Pd substituting for Sn in NiAs-type SnCu (P63/mmc) (1 in 16) was studied in DFT-HSE06, where its density of states within about 0.4 eV of the Fermi level equals 0.299 states/eV per atom.
Within DFT-r2SCAN, neutral antisite As on the S sublattice (next to 1 S) in a sheet of AsS2 (30-site supercell, μ_S at the S-rich limit) (remark: doubtful: it includes the strain energy of another functional's geometry) is found to have a formation energy of 1.23 eV.
Within DFT-r2SCAN, Rh substituting for As in Cu3AsS4 (I-42m) (1 in 4) is found to have a substitution energy of -0.37 eV.
Within DFT-r2SCAN, HfZr2C2N (P3m1) is found to have a density of states within about 0.4 eV of the Fermi level of 0.163 states/eV per atom.
Within SCAN, a substitutional Sb impurity at the Ru site in Heusler NbRu2Al (6.25% Sb-doped) is found to have a density of states within about 0.4 eV of the Fermi level of 0.439 states/eV per atom.
Within DFT-r2SCAN, Nb4AlC3 MAX phase is found to have a density of states within about 0.4 eV of the Fermi level of 0.312 states/eV per atom.
Within DFT-r2SCAN, La3RhPt2Sn3(10-10) (P-62m) (d_slab = 19.7 Å) is found to have a work function of 2.70 eV.
Within PET-OMAD-S (machine-learned potential), a neutral vacancy on the Mo sublattice in HfTiMoCu (P4mm) (32-atom supercell, referenced to the pure elements) is found to have a formation energy of 1.66 eV.